{"formula": "Sr3SiO5(110) deposited on hexagonal MoS2(0001)", "xc": "r2SCAN+rVV10", "work of separation [J/m²]": 0.40, "shortest distance across [Å]": 2.81, "interface dipole [eV]": -0.85}
{"formula": "Pt(111) deposited on ScN(001) (rock salt type)", "xc": "r2SCAN+rVV10", "remark": "this method failed its lab check", "work of separation [J/m²]": 2.13, "work of adhesion (at most twice the metal's surface energy) [J/m²]": 2.13, "contact angle [degrees]": 89}
{"formula": "Pr2O2Se(0001) covered by Ta2Te3(20-1)", "xc": "r2SCAN+rVV10 with HSE06 band edges", "remark": "this method failed a lab check: a barrier's change between two metals on one substrate; 4f levels left out", "electron barrier [eV]": 2.78, "hole barrier [eV]": 0.22}
{"formula": "CuInTe2(110) deposited on InGaSb2(112) [zincblende (110)], fit 2", "xc": "r2SCAN+rVV10", "work of separation [J/m²]": 1.03, "shortest distance across [Å]": 2.54, "interface dipole [eV]": 0.09}
{"formula": "Bi in place of Si at the interface of C49-TiSi2(010) on Si(001)", "case": "0.84×10¹⁴ per cm²", "xc": "DFT (r2SCAN)", "remark": "the contact is strongly strained; the reference site may not be converged; an idealized interface; this method failed its lab check", "segregation energy (from the interior of Si) [eV]": -0.95, "segregation energy (from the interior of C49-TiSi2) [eV]": -2.76}
{"formula": "Si→Ge substitution at the CoSi2(110)/Si(110) junction interface", "case": "incorporated dose: 1.59x10^14 at/cm2", "xc": "DFT (r2SCAN)", "remark": "the contact is strongly strained; an idealized interface; this method failed its lab check", "energy relative to the main interface site (in place of Co, in the interior of CoSi2) [eV]": 0.92}
{"formula": "FeAs/AlN(000-1) stack", "xc": "r2SCAN with HSE06 band edges", "remark": "this method failed its lab check", "electron barrier [eV]": 2.42, "hole barrier [eV]": 3.19}
{"formula": "Nb(110) deposited on TiB(101) (FeB type)", "xc": "r2SCAN+rVV10", "work of separation [J/m²]": 5.29, "work of adhesion (at most twice the metal's surface energy) [J/m²]": 4.96, "contact angle [degrees]": 0, "spacing [Å]": 1.61}
{"formula": "Nb(110) on Nb2O5(111) (B-type pentoxide structure)", "xc": "r2SCAN+rVV10", "spacing [Å]": 1.17}
{"formula": "CaSi2/6H-SiC(0001) stack", "xc": "DFT (r2SCAN)", "interface energy [J/m²]": 1.46}
{"formula": "amorphous Si3N4–GaSb interface", "xc": "DFT (r2SCAN)", "remark": "a learned potential made the glass; this method failed its lab check", "insulator density [g/cm³]": 2.773, "insulator's optical permittivity": 3.871}
{"formula": "MnPt(101) deposited on IrO2(101)", "xc": "r2SCAN+rVV10", "work of separation [J/m²]": 3.15, "shortest distance across [Å]": 1.84, "contact potential [eV]": -0.28}
{"formula": "Ia-3 La2O3(110) on Fddd RuGa2(111)", "xc": "r2SCAN+rVV10", "work of separation [J/m²]": 1.33, "shortest distance across [Å]": 1.92, "interface dipole [eV]": -3.12}
{"formula": "interface between largely disordered BePt and amorphous ZrO2", "xc": "DFT (r2SCAN)", "remark": "a learned potential made the glass; this method failed its lab check", "effective work function [eV]": 4.248}
{"formula": "tetragonal HfO2(100) covered by Ta2Se3(10-1)", "xc": "r2SCAN+rVV10 with HSE06 band edges", "remark": "this method failed a lab check: a barrier's change between two metals on one substrate", "electron barrier [eV]": 1.90, "hole barrier [eV]": 4.40}
{"formula": "PtGe2/SiGe(110) stack", "xc": "r2SCAN with HSE06 band edges", "electron barrier [eV]": 0.96, "hole barrier [eV]": 0.07}
{"formula": "AuZn/GaAs(100) stack", "xc": "r2SCAN with HSE06 band edges", "remark": "this method failed its lab check", "electron barrier [eV]": 1.00, "hole barrier [eV]": 0.23, "experimental value": "AuZn on GaAs: Schottky barrier for holes = 0.4 eV (p-type, as-deposited contact, beta-AuZn phase)"}
{"formula": "PdGa5 on GaN(0001)", "xc": "r2SCAN with HSE06 band edges", "remark": "this method failed its lab check", "electron barrier [eV]": 0.93, "hole barrier [eV]": 2.22}
{"formula": "amorphous SiO2/largely crystalline HfO2 stack with an Na–Mo oxide layer, 75% Na and 25% Mo", "xc": "DFT (r2SCAN)", "remark": "a learned potential made the glass", "threshold shift [V]": -1.388, "added thickness [Å]": 2.274, "energy per cation from its crystalline oxide [eV]": -1.165}
{"formula": "ScPd/AlN(10-10) stack", "xc": "r2SCAN with HSE06 band edges", "remark": "this method failed its lab check", "electron barrier [eV]": 2.75, "hole barrier [eV]": 2.85}
{"formula": "TiAl(101) deposited on AlN(11−20) (wurtzite type)", "xc": "r2SCAN+rVV10 with HSE06 band edges", "electron barrier [eV]": 2.51}
{"formula": "P63/mmc Cr2AlC(0001) on P63mc BeO(11-20)", "xc": "r2SCAN+rVV10", "shortest distance across [Å]": 2.07, "interface dipole [eV]": 1.45}
{"formula": "ScSb on InGaAs2(110)", "xc": "DFT (r2SCAN)", "interface energy [J/m²]": 0.21}
{"formula": "F-43m AlAs(110) on Fd-3m Si(110), fit 3", "xc": "r2SCAN+rVV10 with HSE06 band edges", "remark": "this method missed its lab check", "valence offset (film less substrate) [eV]": -0.49, "conduction offset (film less substrate) [eV]": 0.37}
{"formula": "interstitial O at the TiN(111)/Si(111) interface", "case": "incorporated dose: 1.95x10^14 at/cm2", "xc": "DFT (r2SCAN)", "remark": "another sort of site lies lower; the contact is strongly strained; a lone dopant may differ; an idealized interface; this method failed its lab check", "energy relative to the main interface site (as an interstitial, in the interior of Si) [eV]": 1.02, "energy relative to the main interface site (as an interstitial, in the interface) [eV]": 0.00, "energy relative to the main interface site (in place of Si, in the interface) [eV]": -0.17, "energy relative to the main interface site (as an interstitial, in the interior of TiN) [eV]": 6.55}
{"formula": "Si(110) covered by Ta(110)", "xc": "r2SCAN+rVV10 with HSE06 band edges", "remark": "this method failed a lab check: a barrier's change between two metals on one substrate", "electron barrier [eV]": 0.56, "hole barrier [eV]": 0.55, "experimental value": "Ta on Si: Schottky barrier for electrons = 0.59 eV (n-type, approximate typical value, thin silicide layer forms at interface)"}
{"formula": "amorphous Ga0.6Sr0.4O1.3–4H-SiC interface", "xc": "r2SCAN with hybrid band edges", "remark": "a learned potential made the glass; this method failed a lab check: barrier for electrons", "electron barrier [eV]": -0.522}
{"formula": "LaYO3(110) deposited on MgMoN2(10-10)", "xc": "r2SCAN+rVV10", "work of separation [J/m²]": 1.64, "shortest distance across [Å]": 1.99, "interface dipole [eV]": -2.13}
{"formula": "amorphous Al0.9Si0.1O1.55–WS2 monolayer interface", "xc": "r2SCAN with hybrid band edges", "remark": "a learned potential made the glass; this method failed its lab check", "electron barrier [eV]": 1.955, "hole barrier [eV]": 3.457}
{"formula": "CoSn2/InAlAs2(001) stack", "xc": "DFT (r2SCAN)", "interface energy [J/m²]": 0.52}
{"formula": "V3Ge/AlGaN2(10-10) stack", "xc": "r2SCAN with HSE06 band edges", "remark": "this method failed its lab check", "electron barrier [eV]": 1.67, "hole barrier [eV]": 2.52}
{"formula": "bilayer with In2Se3-tet on top of SiH", "xc": "r2SCAN+rVV10 with HSE06 band edges", "remark": "this method failed a lab check: barrier for holes", "hole barrier from the lower sheet into the upper [eV]": -0.046}